At the r²SCAN level, the (110) surface plane of ReTa2RhBi12O28 in #1 (remark: may be polar) shows a surface energy of 0.61 J/m2.
At the r²SCAN level, the (001) surface plane of AlCu3Ho3Si2 in #38 shows a surface energy of 1.55 J/m2.
At the r²SCAN level, the (111) surface plane of RuHf7O16 in #1 shows a surface energy of 1.32 J/m2.
According to r²SCAN, the (10-11) surface plane of CoFe5Sc3 in #164 has a surface energy of 2.25 J/m2.
At the r²SCAN level, the (11-1) surface plane of Hf8ON2 in #12 shows a surface energy of 2.23 J/m2.
At the r²SCAN level, the (11-2) surface plane of Hf3ScCaN5 in #12 shows a surface energy of 1.38 J/m2.
According to r2SCAN+rVV10, the (010) surface plane of CdAgCsS2 in #66 has a surface energy of 0.34 J/m2.
At the r²SCAN level, the (100) surface of Ca2PbSnSi2O10 in P21 (remark: perhaps lowered by a distortion) shows a surface energy of 1.01 J/m2.
According to vdW-DF-cx, the (11-23) surface plane of TaSc2S6 in #148 has a surface energy of 0.50 J/m2.
At the r²SCAN level, the (103) surface plane of α-Sn2Pd shows a surface energy of 0.67 J/m2.
At the r²SCAN level, the (20-1) surface of Ti3NiSi3 in C2/m (no spin) shows a surface energy of 1.97 J/m2.
At the r²SCAN level, the (0001) surface plane of CoNi4Te8 in #164 (without spin polarization) shows a surface energy of 0.33 J/m2.
According to r²SCAN, the (101) surface plane of Pd10Ni8Ti4ScLu in #99 (without spin polarization) has a surface energy of 2.15 J/m2.
According to r2SCAN+rVV10, the (0001) surface plane of Na6SeS5 in #150 has a surface energy of 0.50 J/m2.
At the r²SCAN level, the (001) surface plane of trisodium borate in #14 shows a surface energy of 0.65 J/m2.
According to r2SCAN+rVV10, the (001) surface plane of CuBiPbO2Se in #129 has a surface energy of 0.21 J/m2.
At the r2SCAN+rVV10 level, the (110) surface plane of HgAgTh4 in #97 shows a surface energy of 1.49 J/m2.
At the r2SCAN+U+rVV10 level, the (101) surface of Ni(HNO3)(NO3)2 in Pc shows a surface energy of 0.33 J/m2.
At the r²SCAN level, the (100) surface plane of InCu5Si2Se8 in #5 shows a surface energy of 0.40 J/m2.
According to r²SCAN, the (11-20) surface plane of magnesium orthovanadate in #166 has a surface energy of 1.24 J/m2.
At the r²SCAN level, the (01-15) surface plane of Al2BiLaO6 in #146 shows a surface energy of 1.39 J/m2.
At the r2SCAN+D4 level, the (001) surface of LaBiOS2 in P21/m shows a surface energy of 0.25 J/m2.
According to r²SCAN, the (01-15) surface plane of WMgN2 in #160 (remark: may be polar) has a surface energy of 2.80 J/m2.
At the r²SCAN level, the (010) surface plane of Ti2Si3S in #63 shows a surface energy of 0.48 J/m2.
According to r2SCAN+U, the (100) surface plane of Al3CuO6 in #5 has a surface energy of 1.70 J/m2.
At the r²SCAN level, the (211) surface plane of Co2Fe3B3 in #121 shows a surface energy of 2.64 J/m2.
According to r²SCAN, the (105) surface plane of Zn3Ir2Nb2Mg in #122 (remark: may be polar) has a surface energy of 2.10 J/m2.
According to r2SCAN+rVV10, the (100) surface of Pb3SnTe4 in Pmm2 has a surface energy of 0.43 J/m2.
According to GGA-PBEsol, the (0001) surface plane of Ta2CaNaN4 in #166 has a surface energy of 0.96 J/m2.
According to r²SCAN, the (1-11) surface of Zr8Sn15TcO47F in P1 has a surface energy of 1.17 J/m2.
At the r²SCAN level, the (101) surface of calcium-ferrite-type CaGa2O4 in Pnma shows a surface energy of 1.37 J/m2.
According to r²SCAN, the (010) surface plane of CuLu in #63 has a surface energy of 1.13 J/m2.